Computed values

Compound & Space group & Functional & Result \\
\hline
La$_{3}$As$_{2}$Te & #71 & r²SCAN+rVV10 & 5d-projected electron count per La site in the occupied bands 2.0; 4f-projected electron count per La site in the occupied bands 0.2; centre of gravity of the occupied La 4f states with respect to the Fermi energy -2.20 eV; 4s-projected electron count per As site in the occupied bands 1.5; centre of gravity of the occupied As 4s states with respect to the Fermi energy -10.44 eV; 4p-projected electron count per As site in the occupied bands 3.8 \\
ZnMnP$_{2}$O$_{7}$ & #14 & r²SCAN+U & 3d-projected electron count per Zn site in the occupied bands 10; Zn 3d-band center vs. VBM (occupied states) -5.08 eV; 3d-projected electron count per Mn site in the occupied bands 5.2; Mn 3d-band center vs. VBM (occupied states) -2.05 eV; 3p-projected electron count per P site in the occupied bands 1.1; P 3p-band center vs. VBM (occupied states) -6.68 eV \\
ScHfZnAl & #216 & r²SCAN & 3p-projected electron count per Al site in the occupied bands 2.7; centre of gravity of the occupied Al 3p states with respect to the Fermi energy -2.65 eV \\
Li4RhHfO6 & C2 & r²SCAN & 4d-projected electron count per Rh site in the occupied bands 7.0; Rh 4d-band center vs. VBM (occupied states) -3.41 eV; 5d-projected electron count per Hf site in the occupied bands 1.8; Hf 5d-band center vs. VBM (occupied states) -4.21 eV; 2p-projected electron count per O site in the occupied bands 5.0; O 2p-band center vs. VBM (occupied states) -3.19 eV \\
Sr$_{2}$Mg$_{5}$Zn$_{4}$ & #12 & r²SCAN & 3d-projected electron count per Zn site in the occupied bands 10; centre of gravity of the occupied Zn 3d states with respect to the Fermi energy -7.43 eV \\
CaYSi$_{2}$ & #63 & r²SCAN & 4d-projected electron count per Y site in the occupied bands 2.3; centre of gravity of the occupied Y 4d states with respect to the Fermi energy -2.38 eV; 3p-projected electron count per Si site in the occupied bands 3.2; centre of gravity of the occupied Si 3p states with respect to the Fermi energy -3.07 eV \\
KTlBeI$_{4}$ & #11 & r²SCAN+rVV10 & 3p-projected electron count per K site in the occupied bands 6.0; K 3p-band center vs. VBM (occupied states) -12.79 eV; 6s-projected electron count per Tl site in the occupied bands 2.0; Tl 6s-band center vs. VBM (occupied states) -3.86 eV; 6p-projected electron count per Tl site in the occupied bands 0.9; 5p-projected electron count per I site in the occupied bands 5.3 \\
LiAcMgPt$_{2}$ & #119 & r²SCAN & 6d-projected electron count per Ac site in the occupied bands 2.2; centre of gravity of the occupied Ac 6d states with respect to the Fermi energy -3.10 eV; 5f-projected electron count per Ac site in the occupied bands 0.5; centre of gravity of the occupied Ac 5f states with respect to the Fermi energy -2.84 eV; 5d-projected electron count per Pt site in the occupied bands 9.2; centre of gravity of the occupied Pt 5d states with respect to the Fermi energy -3.13 eV \\
AcTaS4 & I41/amd & r²SCAN+rVV10 & 6d-projected electron count per Ac site in the occupied bands 1.8; 5f-projected electron count per Ac site in the occupied bands 0.5; Ac 5f-band center vs. VBM (occupied states) -2.84 eV; 5d-projected electron count per Ta site in the occupied bands 3.6; 3p-projected electron count per S site in the occupied bands 4.6; S 3p-band center vs. VBM (occupied states) -1.86 eV \\
YRh2Si & P63/mmc & r²SCAN & 4d-projected electron count per Y site in the occupied bands 2.0; centre of gravity of the occupied Y 4d states with respect to the Fermi energy -2.53 eV; 4d-projected electron count per Rh site in the occupied bands 8.4; centre of gravity of the occupied Rh 4d states with respect to the Fermi energy -2.86 eV; 3p-projected electron count per Si site in the occupied bands 2.7; centre of gravity of the occupied Si 3p states with respect to the Fermi energy -4.09 eV \\
CsUV$_{3}$O$_{11}$ & #14 & r²SCAN+rVV10 & 3d-projected electron count per V site in the occupied bands 2.9; V 3d-band center vs. VBM (occupied states) -3.34 eV; 2p-projected electron count per O site in the occupied bands 4.7; O 2p-band center vs. VBM (occupied states) -2.27 eV \\
Ba$_{2}$PtIn$_{3}$ & #8 & r²SCAN & 5p-projected electron count per Ba site in the occupied bands 5.9; centre of gravity of the occupied Ba 5p states with respect to the Fermi energy -13.95 eV; 5d-projected electron count per Pt site in the occupied bands 9.2; centre of gravity of the occupied Pt 5d states with respect to the Fermi energy -2.72 eV; 5s-projected electron count per In site in the occupied bands 1.4; centre of gravity of the occupied In 5s states with respect to the Fermi energy -5.27 eV \\
Sc2HfRh3Si3 & Amm2 & r²SCAN & 3p-projected electron count per Si site in the occupied bands 3.0; centre of gravity of the occupied Si 3p states with respect to the Fermi energy -3.48 eV \\
TlGaNpBr$_{6}$ & #102 & r²SCAN+U & 6d-projected electron count per Np site in the occupied bands 2.2; 5f-projected electron count per Np site in the occupied bands 3.8; Np 5f-band center vs. VBM (occupied states) -1.78 eV; 4p-projected electron count per Br site in the occupied bands 5.3; Br 4p-band center vs. VBM (occupied states) -2.11 eV \\
Pd$_{3}$Ag$_{4}$ & #71 & r²SCAN & 4d-projected electron count per Pd site in the occupied bands 9.5; centre of gravity of the occupied Pd 4d states with respect to the Fermi energy -1.95 eV; 4d-projected electron count per Ag site in the occupied bands 9.8; centre of gravity of the occupied Ag 4d states with respect to the Fermi energy -4.36 eV \\
Y$_{5}$ScS$_{6}$ & #12 & r²SCAN & 4d-projected electron count per Y site in the occupied bands 2.2; 3d-projected electron count per Sc site in the occupied bands 1.9; centre of gravity of the occupied Sc 3d states with respect to the Fermi energy -3.27 eV; 3p-projected electron count per S site in the occupied bands 4.7; centre of gravity of the occupied S 3p states with respect to the Fermi energy -5.60 eV \\
YGa$_{3}$ & #166 & r²SCAN & 4d-projected electron count per Y site in the occupied bands 2.3; centre of gravity of the occupied Y 4d states with respect to the Fermi energy -2.57 eV; 4s-projected electron count per Ga site in the occupied bands 1.1; centre of gravity of the occupied Ga 4s states with respect to the Fermi energy -6.22 eV; 4p-projected electron count per Ga site in the occupied bands 2.0; centre of gravity of the occupied Ga 4p states with respect to the Fermi energy -3.42 eV \\
Rb$_{2}$Ag$_{2}$GeS$_{4}$ & #15 & r²SCAN+rVV10 & 4p-projected electron count per Ge site in the occupied bands 2.2; 3p-projected electron count per S site in the occupied bands 4.9; S 3p-band center vs. VBM (occupied states) -2.33 eV \\
Cd3PI2Cl & Pm & r²SCAN+rVV10 & 4d-projected electron count per Cd site in the occupied bands 10; Cd 4d-band center vs. VBM (occupied states) -8.12 eV; 3p-projected electron count per P site in the occupied bands 4.6; P 3p-band center vs. VBM (occupied states) -1.51 eV; 5p-projected electron count per I site in the occupied bands 5.6; I 5p-band center vs. VBM (occupied states) -2.15 eV \\
Y4Ni3RuSi4 & P-4m2 & r²SCAN & 4d-projected electron count per Y site in the occupied bands 2.2; centre of gravity of the occupied Y 4d states with respect to the Fermi energy -2.22 eV; 3d-projected electron count per Ni site in the occupied bands 8.9; centre of gravity of the occupied Ni 3d states with respect to the Fermi energy -2.39 eV; 4d-projected electron count per Ru site in the occupied bands 7.5; centre of gravity of the occupied Ru 4d states with respect to the Fermi energy -2.94 eV \\
Y$_{3}$Si$_{2}$O$_{8}$Cl & #62 & r²SCAN & 3p-projected electron count per Cl site in the occupied bands 5.4; Cl 3p-band center vs. VBM (occupied states) -2.30 eV \\
TiMoSi & #62 & r²SCAN & 3d-projected electron count per Ti site in the occupied bands 2.9; centre of gravity of the occupied Ti 3d states with respect to the Fermi energy -2.03 eV; 4d-projected electron count per Mo site in the occupied bands 5.4; centre of gravity of the occupied Mo 4d states with respect to the Fermi energy -2.80 eV; 3p-projected electron count per Si site in the occupied bands 3.0; centre of gravity of the occupied Si 3p states with respect to the Fermi energy -3.67 eV \\
Sc$_{2}$Co$_{3}$Ge$_{5}$ & #15 & r²SCAN & 4p-projected electron count per Ge site in the occupied bands 2.9; centre of gravity of the occupied Ge 4p states with respect to the Fermi energy -4.05 eV \\
CuMnSeS & R3m & r²SCAN & 3d-projected electron count per Cu site in the occupied bands 9.6; centre of gravity of the occupied Cu 3d states with respect to the Fermi energy -2.40 eV; 3d-projected electron count per Mn site in the occupied bands 5.3; centre of gravity of the occupied Mn 3d states with respect to the Fermi energy -2.82 eV; 4p-projected electron count per Se site in the occupied bands 4.8; centre of gravity of the occupied Se 4p states with respect to the Fermi energy -3.07 eV \\